Task: estimate the WC result for TaC in F-43m (+2.25% shear strain between [001] and [110]).
Answer: density of states within about 0.2 eV of the Fermi energy 0.363 states/eV per atom and avg. Fermi velocity v_F 6.890 10⁵ m/s

Q: What does PBE+D3 give for zinc-blende BP in F-43m (-2% uniaxial strain along [110]) (remark: doubtful)?
A: The E_strain is 5.781 meV per atom and the tension-positive uniaxial stress is -8.134 GPa.

Q: What does PET-OMat-S (machine-learned potential) give for VZrCN in P4/mmm?
A: The ΔH_f is -0.88 eV atom⁻¹.

Q: What does LDA (VWN) give for RuPd2NiSi4 in Pm (uniaxially strained by +2.4% along [100])?
A: The calculated E_gap is 0.00 eV.

Q: What does r2SCAN+rVV10 give for Zn3Bi2S2Cl8 in C2/m?
A: The ΔH_f is -1.10 eV atom⁻¹.

Q: What does DFT (PBE) give for Li4In3GaSe8 in R3m?
A: The V/N is 26.3 A^3/atom.

Task: estimate the SevenNet-l3i5 (machine-learned potential) result for ZrNbSe2Te2 in P2/m.
Answer: bulk modulus B 12 GPa

Task: estimate the DFT (r2SCAN) result for HfTiO4 in P21212.
Answer: orientationally averaged effective hole mass (harmonic average) 1.656 m_e

Q: What does DFT (PBEsol) give for BaPb3Al2Ta2O12 in I4mm?
A: The VRH shear modulus G is 110.1 GPa, the E_Hill is 275.4 GPa, the elastic stiffness constant C11 is 345.8 GPa, the elastic stiffness constant C12 is 116.1 GPa and the elastic stiffness constant C13 is 114.6 GPa.

Task: estimate the PET-OMAD-S (machine-learned potential) result for YCu4Al8 in I4/mmm (+1.5% biaxial strain in the (001) plane).
Answer: V/N 15.2 A^3/atom

Q: What does PBE+U give for GdRu2Al10 in Cmcm?
A: The cell parameter a is 9.112 Å, the lattice constant b is 10.25 Å and the unit-cell edge length c is 9.169 Å.

Q: What does PET-OMat-S (machine-learned potential) give for K5AgTe3 in P-62m?
A: The V/N is 45.0 A^3/atom.